Computed values

* PbSb2Te4 (R-3m): r²SCAN+rVV10 net spin moment 0.00 Bohr magnetons per atom
* CsMnI3 (P63/mmc): r²SCAN+U+rVV10 D_calc 4.77 g/cm3, energy relative to competing phases -17 meV/atom
* GdPtIn (P-62m): r2SCAN ΔE_f -1.08 eV atom⁻¹
* ThSeS (Pnma): DD-r²SCANH with spin-orbit coupling calculated band gap 1.22 eV
* Gd4PdO7 (C2/m): r2SCAN calculated band gap 0.84 eV
* Co2SiP (P21/c): r2SCAN ΔE_f -0.52 eV atom⁻¹
* EuBrCl (Pnma): r2SCAN average volume per atom 26.9 Å^3/atom
* WO2I2 (C2/c): PBE average volume per atom 27.0 Å^3/atom
* LiLaVO4 (P4/nmm): r²SCAN+U D_calc 5.31 g/cm3, energy relative to competing phases 69 meV/atom
* Rb3Cu8Se6 (C2/m): r2SCAN ΔE_f -0.56 eV atom⁻¹
* Sr2MgBr6 (R-3): HSE06+D3 calculated band gap 5.33 eV
* MnFeF6 (P-421m): r²SCAN+U transport spin polarization for the optimal current direction 0.0 %, maximal altermagnetic spin-splitting energy 0.00 eV, average altermagnetic spin splitting 0.000 eV, energy of the lowest non-altermagnetic order relative to the lowest altermagnetic order -20.0 meV per magnetic atom